crystal & theory & result \\
\hline
germanium/SiGe (81.25% Ge) heterostructure, pseudomorphic on Si$_{0.03}$Ge$_{0.97}$(001) & HSE06 with spin–orbit coupling & CBO (Si$_{0.1875}$Ge$_{0.8125}$ − Ge) -0.00425 eV; VBO (Ge − Si$_{0.1875}$Ge$_{0.8125}$) 0.129 eV; calculated band gap E$_{g}$ of Ge 0.715 eV; calculated band gap E$_{g}$ of Si$_{0.1875}$Ge$_{0.8125}$ 0.839 eV \\
Zn0.5Cd0.5Se/MgSe on Zn0.625Cd0.375Se(001) & HSE06 with spin–orbit coupling & CBO (MgSe − Zn$_{0.5}$Cd$_{0.5}$Se) 0.932 eV; VBO (Zn$_{0.5}$Cd$_{0.5}$Se − MgSe) 0.861 eV; calculated band gap E$_{g}$ of Zn$_{0.5}$Cd$_{0.5}$Se 1.74 eV; calculated band gap E$_{g}$ of MgSe 3.54 eV \\